Calculated properties

formula	symmetry	system	theory	remark	energy change of the overall reaction per etched atom [eV]
MgF2 bulk	P42/mnm	etch reaction MgF2(s) + H2(g) → MgHF(g) + HF(g)	HSE06-D3(BJ)//r2SCAN+rVV10	only r2SCAN+rVV10 has a lab check's verdict	5.74
HfF4(100)	-	reaction Hf* + 4 F* + 4 HBr(g) → Hf vacancy + HfBr4(g) + 4 HF(g) at a top Hf atom (originally bonded to 6 F), 1.52 nm² cell	ωB97M-V//r2SCAN+rVV10	r2SCAN+rVV10 missed its lab check on which materials etch	4.45
amorphous HfO2 at zero adsorbate coverage	-	reaction Hf* + 4 Hacac(g) → Hf vacancy holding 4 H + Hf(acac)4(g) at a top Hf atom (originally bonded to 5 O), 1.19 nm² cell	rev-vdW-DF2//r2SCAN+rVV10	r2SCAN+rVV10 missed its lab check on which materials etch; one patch of a glass that a learned potential made	-3.39
FeCl2 bulk	C2/m	etch reaction FeCl2(s) + CO(g) → FeCl2(CO)(g)	r2SCAN+rVV10	-	1.20